Calculated properties

compound & symmetry & method & remark & formation energy from the elements [eV/atom] \\
\hline
Mo$_{10}$TiTa & C2/m & DFT (LDA) & doubtful: it includes the strain energy of another functional's geometry & -0.10 \\
EuCo2P2 & I4/mmm & DFT-HSE06 & - & -0.76 \\
ordered GeS$_{0.2}$Se$_{0.2}$Te$_{0.6}$ & R3m & DFT-HSE06 & - & -0.04 \\
VKTe$_{3}$ & C222$_{1}$ & TM & doubtful: the cell isn't fully relaxed & -0.56 \\
NbNa$_{2}$RbO$_{4}$ & I$\bar{4}$2m & DFT (LDA) & doubtful: it includes the strain energy of another functional's geometry & -2.39 \\
CoPd3Si8 & Cmmm & PET-OMat-S (machine-learned potential) & - & -0.27 \\
CaLaAuCu & P3m1 & vdW-DF-C09 & - & -0.26 \\
PRhF$_{6}$ & R$\bar{3}$ & DFT-PBEsol & - & -1.88 \\